Calculated properties

HSE06 hybrid DFT predicts that triclinic AlIn2AuO6 (P-1, #2) has an effective mass of electrons of 0.30 m_e.

r2SCAN meta-GGA gives monoclinic Bi3SbO2Te4 (Cm, #8) an effective mass of electrons of 0.21 m_e.

HLE16 gives rhombohedral Sc6YGaO12 (R-3, #148) an effective mass of electrons of 2.54 m_e.

GLLB-SC gives monoclinic Y2H2TeSe3 (Pm, #6) an effective mass of electrons of 0.88 m_e.

AM05 gives monoclinic Zn2CdAl3Bi3Te3 (Cm, #8) (remark: doubtful: the gap is so narrow that the bands may be inverted) an effective mass of electrons of 0.02 m_e.

r²SCAN+SOC predicts that Rb3AuC4N4 (R3c) has an effective mass of electrons of 2.28 m_e.

r²SCAN+D3(BJ) predicts that tetragonal NaCu2PSe4 (I-42m, #121) has an effective mass of electrons of 0.20 m_e.

r2SCAN meta-GGA gives ScCuOTe (P4/nmm) an effective mass of electrons of 1.45 m_e.

optB88-vdW predicts that rhombohedral Zn3InAlSe6 (R3, #146) has an effective mass of electrons of 0.14 m_e.

HLE16 predicts that AlGeSe (R-3m) has an effective mass of electrons of 0.17 m_e.

DFT (PBEsol) gives orthorhombic K2AgLiTeSe (I212121, #24) an effective mass of electrons of 0.17 m_e.

r2SCAN meta-GGA predicts that rhombohedral NaLu2NbO6 (R3, #146) (remark: doubtful) has an effective mass of electrons of 3.06 m_e.